First-principles data

amorphous In-Ga-Zn oxide (In:Ga:Zn = 3:2:1), O atom (bonded to 3 Ga at 1.87 to 1.90 Å), defect-free, quenched sample 7 | LAK on r²SCAN geometries (remark: such values missed their lab check; a learned potential made the glass) | ¹⁷O C_Q 4.35 MHz